{"compound": "W(110) (clean surface)", "system": "reaction HfCl4 → HfCl3* + Cl*, cell footprint 1.13 nm², gas pressure set to 10 Pa", "method": "transition-state theory on rev-vdW-DF2//r2SCAN+rVV10", "remark": "this method missed its lab check on sticking probabilities; other bonds change too", "log10 of the reverse rate constant in s⁻¹ at 250 °C": 12.2}